tetrapalladium sulfide (space group P-42_1c), (1 0 0)-oriented surface, 10.1 Å thick layer
functional: DFT (LDA)
surface energy γ: 1.87 J m⁻²

silicon(IV) oxide (space group Pna2_1), (1 0 0)-oriented surface, 12.7 Å thick layer
functional: DFT-PBEsol
surface energy γ: 2.04 J m⁻²
expt.: SiO2 (phase not stated): mean surface energy = 0.307 J/m² (silica)